DFT results

Ti₆Si₂B [P-62m, No. 189]
functional: r²SCAN
phonon-limited resistivity at 300 K: 27.9 μΩ cm

CaPtAl [Pnma, No. 62]
functional: r²SCAN
phonon-limited resistivity at 300 K: 22.5 μΩ cm

La₂Pd₁₅Ag₂ [R-3m, No. 166]
functional: GGA-PBEsol
phonon-limited resistivity at 300 K: 62.4 μΩ cm

Mg₂ZnAl₃ [R-3m, No. 166]
functional: r²SCAN
phonon-limited resistivity at 300 K: 8.7 μΩ cm

TbNiGe [Pnma, No. 62]
functional: r²SCAN
phonon-limited resistivity at 300 K: 47.4 μΩ cm

Sc₅HfN₄ [C2/m, No. 12]
functional: r²SCAN
phonon-limited resistivity at 300 K: 34.5 μΩ cm

ScHf [Pmma, No. 51]
functional: r²SCAN
phonon-limited resistivity at 300 K: 71.6 μΩ cm

CsCl-type HfRu
functional: r²SCAN
phonon-limited resistivity at 300 K: 5.6 μΩ cm

Nd₅Th₃P₈ [R-3m, No. 166]
functional: r²SCAN
phonon-limited resistivity at 300 K: 16.8 μΩ cm

Ca₂InN [Cmcm, No. 63]
functional: GGA-PBEsol
phonon-limited resistivity at 300 K: 83.5 μΩ cm

Ta4C3 [R3m]
functional: r²SCAN
phonon-limited resistivity at 300 K: 64.3 μΩ cm
lab value: TaC0.75 (alloy, γ, Fm-3m): resistivity = 110.8 μΩ cm

InSb₂Te₄ [R-3m, No. 166]
functional: r²SCAN
phonon-limited resistivity at 300 K: 258.3 μΩ cm

Sc₆Se₂S [P2₁/c, No. 14]
functional: GGA-PBEsol
phonon-limited resistivity at 300 K: 153.1 μΩ cm

TiNbB₂ [Amm2, No. 38]
functional: r²SCAN
phonon-limited resistivity at 300 K: 13.6 μΩ cm

La₃Pt₂ [R-3, No. 148]
functional: r²SCAN
phonon-limited resistivity at 300 K: 216.0 μΩ cm

Hf4CuSi3 [Pmm2]
functional: r²SCAN
phonon-limited resistivity at 300 K: 30.4 μΩ cm